Computed values

Compound  Symmetry  System  Method  Remark  Result
substrate-free ZrO2 film with a thickness of 2 cation layers, cut parallel to the (100) plane of the polar Pca21 crystal  -  c as the polar axis, uptake of 2 H2O per surface in a 26 Å² cell  HSE06 on r²SCAN+rVV10 geometries  the same calculation in r2SCAN+rVV10 missed its lab check; rough, as the bare film leaves this phase  energy change from the bare film (per H2O taken up, negative if favorable) -0.973 eV
amorphous InGaZnO4 with a low mass density of 5.24 g cm⁻³  -  O vacancy holding one H (charge 0; as H on metal; the missing O was bonded to 2 Ga and 2 Zn; nearest metals Ga at 1.7 Å, Zn at 2.5 Å, Ga at 2.9 Å, In at 3.3 Å and Zn at 3.5 Å)  r2SCAN meta-GGA  not checked against measurements; a learned potential made the glass; this form is never the stable one in HSE06  standard deviation of the whole ESR pattern from In, Ga and H hyperfine splittings 584.4 mT; standard deviation of the whole ESR pattern from In, Ga and H hyperfine splittings (without the nucleus that adds most) 9.6 mT; participation ratio of the spin (as a share of a cell of about 170 atoms) 0.026
rutile-phase TiO2 doped substitutionally with 1 Mg in place of Ti and interstitially with 2 H per 8 formula units  -  most stable configuration found, cell and ions fully relaxed, Cm symmetry  r²SCAN+rVV10  not checked against measurements  mean bond length of Ti 1.943 Å; shortest bond of Ti 1.841 Å; effective coordination number of Ti 5.6; largest displacement of Ti from its ideal site 0.22 Å; mean bond length of Mg 2.046 Å; shortest bond of Mg 2.005 Å
α-quartz SiO2(0001) with 9.7 OH per nm², all in geminal Si(OH)2 pairs  -  etch step (*O)2Si(OH)2 + FNO(g) → (*O)2SiF(OH) + OH(NO)(g) (FNO replacing OH), 1.44 nm² surface cell  ωB97M-V//r²SCAN+rVV10 with a CCSD(T) cluster correction  not checked against measurements  adsorption energy before reaction (negative if bound) -0.29 eV; reaction energy (from the separated reactants to the separated products) -0.27 eV; reaction energy (from the separated reactants to the adsorbed products, before desorption) -0.64 eV; desorption energy of the gaseous product 0.37 eV
gaseous GaMe(NH2)2  -  -  PBE0-D3(BJ)  a structure keeps a stray imaginary mode  Ga-C distance (centre to ligand) 1.943 Å; Ga-N distance (centre to ligand) 1.811 Å; intrinsic atomic orbital charge on the central Ga 1.00 e; Bader charge on the central Ga 1.56 e
wurtzite AlN with Mg on 16.7% of the cation sites and Ta on 8.33% of the cation sites  -  (0001) film at -3% biaxial strain, one quasi-random Al36Mg8Ta4N48 cell, lowest unconstrained path found for polarization reversal in 48 formula units  r²SCAN+rVV10  -  volume per cation site (at the transition state) 21.58 Å³; c/a ratio (at the transition state) 1.698; calculated band gap (at the transition state) 2.13 eV
SiO2/Si(001) (model 3)  -  O atom (bonded to 2 Si at 1.62 Å with an angle of 135°; 2.0 Å from the defect's centre; 3.0 Å into the amorphous SiO2 from the interface) at a Si dangling bond (backed by three O) with added F (charge 0; 3.9 Å into the amorphous SiO2 from the interface) in a stack  HSE06 hybrid DFT  one small model of the interface  intrinsic-atomic-orbital (IAO) charge of O (ground state) -0.92 e
cristobalite-like GeSe2  I-42d  Ti on Ge's site  HSE06 hybrid DFT  this method missed its lab check on levels  zero phonon line (hole capture at charge -1) 1.53 eV; relaxation energy (hole capture at charge -1) 0.22 eV; mean phonon energy (hole capture at charge -1) 30 meV; lower bound on the Huang Rhys factor (hole capture at charge -1) 7.3; classical barrier to nonradiative capture (hole capture at charge -1) 1.99 eV; emission peak if radiative (hole capture at charge -1) 1.31 eV